Simulation summary

| Formula | Space group | Case | Method | Computed VBM–CBM gap [eV] |
|---|---|---|---|---|
| AsIn3Sb2 | Imm2 | biaxial ε∥ = +2.25%, (001) plane | DFT-PBE | 0.0 |